Simulation summary

Crystal & Case & Theory & Remark & Transition level above valence band of Si (+2/+1) [eV] & Transition level below conduction band of Si (+2/+1) [eV] & Transition level above valence band of amorphous SiO2 (+2/+1) [eV] & Transition level below conduction band of amorphous SiO2 (+2/+1) [eV] \\
\hline
V_Si near the SiO$_2$/Si(001) interface, model 3 & 4.8 Å into the Si from interface 2, at a site bonded to 4 Si & HSE & one site in one model; one charge is only metastable; a nearby site is lower; a lower state of another sort isn't counted; not converged with the cell's size; this method missed its lab check & -0.20 & 1.33 & 3.95 & 3.52 \\